Compound & Space group & System & Functional & Result & expt. \\
\hline
TaTiW₈ & No. 2 & - & r²SCAN & mass density 17.60 g/cc; average distance from each atom to its closest neighbor 2.733 Å; unit cell dimension a 5.269 Å; unit-cell parameter b 5.270 Å; lattice parameter c 6.907 Å; average distance from Ti to its 8 nearest neighbors 2.761 Å & - \\
Si₃C & No. 160 & pressure: 7.5 GPa & PBEsol & (ρλ)_ab 11.15 10⁻¹⁶ Ω m²; ρλ along the c-axis 13.03 10⁻¹⁶ Ω m² & - \\
Sc₂LaSi₆ & No. 191 & - & PBEsol & wavenumber of the lowest-lying optical phonon at the Brillouin zone centre (negative if imaginary) 38.17 cm-1 & - \\
Mg4TeSe3 & P-43m & - & PBEsol & directionally averaged hole effective mass (harmonic mean) 0.461 mₑ; Hill shear modulus 14.18 GPa; VRH-averaged elastic modulus E 38.46 GPa; Γ-point frequency of the computational cell's topmost phonon branch 312.3 cm-1; mixing enthalpy with respect to F4̄3m MgTe and F4̄3m MgSe 14.92 meV/atom; Poisson's ratio νH in the Hill approximation 0.356 & - \\
Zn₂STe & No. 115 & -0.8% axial strain in the [001] direction & DD-PBE0 & calculated energy gap 1.79 eV & unstrained ZnS0.5Te0.5 (alloy): band gap 2.36 eV \\
Al3P2As & I-4m2 & +3% biaxial strain in the (001) plane, other dimensions held & PBEsol & E_strained − E_unstrained 20.48 meV/atom; mean in-plane normal stress in the tension-positive convention 4.873 GPa & - \\
Bi₂InO₄F & No. 12 & - & HSE06+BSE & refractive index at 589 nm including excitonic effects 2.517 & - \\
HfTaAu & No. 129 & - & r²SCAN & electronic density of states near the Fermi level (within about 0.2 eV) 0.713 states/eV per atom; direction-averaged Drude plasma frequency 4.322 eV; ab-plane unscreened plasma frequency 4.831 eV; Drude plasma frequency for light polarized along c 3.061 eV; mean ρ0 × λ over crystal directions 11.55 10⁻¹⁶ Ω m²; (ρλ)_ab 9.145 10⁻¹⁶ Ω m² & - \\
elpasolite Rb₂NaInF₆ & - & - & r²SCAN & calculated energy gap 6.46 eV & - \\
ZrGeO₄ & No. 65 & - & SevenNet-l3i5 (machine-learned potential) & bulk modulus B0 204 GPa & ZrGeO4 (I41/a): bulk modulus 238 GPa \\
NaLi3Sr2Se4 & Cm & - & HSE06 & calculated energy gap 3.84 eV & - \\
CaGe & No. 63 & - & PBEsol+D3 & electronic density of states near the Fermi level (within about 0.2 eV) 0.461 states/eV per atom & - \\